Calculated properties

* methylated amorphous SiO2 (a model of SiOCH), with 2.8 Si-CH3 and 1.4 OH per nm², acetone adsorbed, 1.45 nm² cell: ωB97M-V//r2SCAN+rVV10 (remark: not checked against measurements; one patch of a glass that a learned potential made; the slab may have a lower form) energy change on adsorption of the intact molecule (negative if bound) -0.84 eV